First-principles data

According to PBEsol+SOC, YTa₂Si₂C (P4/mmm) has a mean atomic volume of 16.5 Å^3/atom.
At the rVV10 level, the hafnium zirconium titanium sulfide HfZrTi₂S₈ (P3m1) shows a mean atomic volume of 21.3 Å^3/atom.